DFT results

Task: estimate the PET-OMAD-S+D3(BJ) (machine-learned potential) result for Ga2SeS in P2_1/m.
Answer: K0 40 GPa

Task: estimate the PBEsol result for HfMnCoPt in Pmmm.
Answer: K0 193 GPa

Task: estimate the Stillinger-Weber (force field) result for Hg4SSeTe2 in I-4.
Answer: K0 49 GPa

Task: estimate the MACE-MPA-0 (machine-learned potential) result for Tl2IrBr5 in P4/mmm.
Answer: K0 12 GPa

Task: estimate the EAM (force field) result for Fe3Co3Pt2 in Fmmm.
Answer: K0 178 GPa

Q: What does BLYP+D3(BJ) give for Mg2SnSe4 in I-42m?
A: The K0 is 38 GPa.

Q: What does EAM (force field) give for W3Cu2Al4 in C2/m?
A: The K0 is 117 GPa.

Q: What does LDA give for FeIr4Zn2Sn in P4/mmm?
A: The K0 is 256 GPa.

Task: estimate the PBEsol result for Zr3TiO8 in P-43m.
Answer: K0 226 GPa

Task: estimate the PET-MAD-S 1.6 (machine-learned potential) result for B2AsBi in R3m.
Answer: K0 102 GPa

Q: What does MACE-MPA-0+D3(BJ) (machine-learned potential) give for LiSeO4 in P-1?
A: The K0 is 41 GPa.

Task: estimate the PBEsol result for Sr4GeSeCl2 in P2/m.
Answer: K0 27 GPa

Task: estimate the PBEsol result for Sc3Ir2Hg3 in P-62m (fixed Sc3Ir2Ag3 cell).
Answer: K0 150 GPa

Q: What does PBEsol give for ScMnGe in P4/nmm?
A: The K0 is 118 GPa.

Task: estimate the PBEsol result for ZrPt5Cu2 in I4/mmm.
Answer: K0 235 GPa

Q: What does rVV10 give for C3Cl3BrN2S3 in P21/m?
A: The K0 is 13 GPa.